Calculated properties

We ran r2SCAN on AuPdFe2 (P4/mmm, #123) and found that its interband ε2 at 3 eV is 11 and its interband ε2 at 5 eV is 5.8. We ran r2SCAN on GaPt2Ba (Pmmn, #59) and found that its interband ε2 at 3 eV is 8.5 and its interband ε2 at 5 eV is 5.1. When In5Au2Ba (C2/m, #12) is calculated with r2SCAN, the interband ε2 at 0.5 eV is 60, the interband ε2 at 0.75 eV is 53, the interband ε2 at 1 eV is 52, the interband ε2 at 1.25 eV is 41, the interband ε2 at 1.5 eV is 42 and the interband ε2 at 2 eV is 26. We ran r2SCAN on BiZr2Sc2As (I4mm, #107) and found that its interband ε2 at 0.5 eV is 70, its interband ε2 at 0.75 eV is 49, its interband ε2 at 1 eV is 25, its interband ε2 at 1.25 eV is 20, its interband ε2 at 1.5 eV is 17 and its interband ε2 at 2 eV is 15. When MgRuGa (I4mm) is calculated with r2SCAN, the interband ε2 at 3 eV is 10 and the interband ε2 at 5 eV is 9.4. We ran r2SCAN on Mo6WTa (P4/mmm, #123) and found that its interband ε2 at 0.5 eV is 63, its interband ε2 at 0.75 eV is 31, its interband ε2 at 1 eV is 30, its interband ε2 at 1.25 eV is 31, its interband ε2 at 1.5 eV is 34 and its interband ε2 at 2 eV is 27. When ZnIr2NiSc4 (R-3m, #166) is calculated with r2SCAN, the interband ε2 at 3 eV is 8.7 and the interband ε2 at 5 eV is 11. When NbV2In (P4/mmm) is calculated with r2SCAN, the interband ε2 at 3 eV is 25 and the interband ε2 at 5 eV is 12. We ran r²SCAN+rVV10 on La2Te (I4/mmm, #139) and found that its interband ε2 at 0.5 eV is 53, its interband ε2 at 0.75 eV is 40, its interband ε2 at 1 eV is 40, its interband ε2 at 1.25 eV is 26, its interband ε2 at 1.5 eV is 19 and its interband ε2 at 2 eV is 11. We ran r2SCAN on ZnRh5Ca2P2 (P4/mbm, #127) and found that its interband ε2 at 0.5 eV is 50, its interband ε2 at 0.75 eV is 33, its interband ε2 at 1 eV is 38, its interband ε2 at 1.25 eV is 28, its interband ε2 at 1.5 eV is 22 and its interband ε2 at 2 eV is 20. When Au6In2Sb (P-3m1) is calculated with r2SCAN, the interband ε2 at 3 eV is 7.6 and the interband ε2 at 5 eV is 4.7. When GaZn2NiSc4 (R-3m, #166) is calculated with r2SCAN, the interband ε2 at 3 eV is 15 and the interband ε2 at 5 eV is 7.8. When Ga2PdRh (P4/mmm, #123) is calculated with r2SCAN, the interband ε2 at 0.5 eV is 23, the interband ε2 at 0.75 eV is 18, the interband ε2 at 1 eV is 16, the interband ε2 at 1.25 eV is 16, the interband ε2 at 1.5 eV is 11 and the interband ε2 at 2 eV is 10. When Sn2InMg2 (Cmmm, #65) is calculated with r2SCAN, the interband ε2 at 3 eV is 7.5 and the interband ε2 at 5 eV is 3.2. We ran r2SCAN on NbTi4N5 (C2/m, #12) and found that its interband ε2 at 3 eV is 2.1 and its interband ε2 at 5 eV is 5.4. We ran r2SCAN on Rh2USi2 (I4/mmm, #139) and found that its interband ε2 at 3 eV is 13 and its interband ε2 at 5 eV is 9.1. When PdAgO3 (Cmmm, #65) is calculated with r2SCAN, the interband ε2 at 0.5 eV is 7.0, the interband ε2 at 0.75 eV is 9.5, the interband ε2 at 1 eV is 8.0, the interband ε2 at 1.25 eV is 12, the interband ε2 at 1.5 eV is 16 and the interband ε2 at 2 eV is 11. When AuPd3Ti2 (P4mm, #99) is calculated with r2SCAN, the interband ε2 at 0.5 eV is 37, the interband ε2 at 0.75 eV is 18, the interband ε2 at 1 eV is 15, the interband ε2 at 1.25 eV is 15, the interband ε2 at 1.5 eV is 14 and the interband ε2 at 2 eV is 21. When Ti3RuRh2 (P4/mmm) is calculated with r2SCAN, the interband ε2 at 3 eV is 26 and the interband ε2 at 5 eV is 14. We ran r2SCAN on Pd5Lu3 (Cmcm, #63) and found that its interband ε2 at 3 eV is 11 and its interband ε2 at 5 eV is 7.6. We ran r2SCAN on Ga3PdCa3 (C2/m, #12) and found that its interband ε2 at 3 eV is 5.5 and its interband ε2 at 5 eV is 5.6. When IrRh4Mn (Cmmm, #65) is calculated with r2SCAN, the interband ε2 at 3 eV is 22 and the interband ε2 at 5 eV is 4.9. When Rh4YB4 (P42/n, #86) is calculated with r2SCAN, the interband ε2 at 0.5 eV is 54, the interband ε2 at 0.75 eV is 33, the interband ε2 at 1 eV is 24, the interband ε2 at 1.25 eV is 22, the interband ε2 at 1.5 eV is 22 and the interband ε2 at 2 eV is 21. We ran r2SCAN on CoIrPt (I4mm) and found that its interband ε2 at 0.5 eV is 166, its interband ε2 at 0.75 eV is 101, its interband ε2 at 1 eV is 73, its interband ε2 at 1.25 eV is 56, its interband ε2 at 1.5 eV is 44 and its interband ε2 at 2 eV is 30.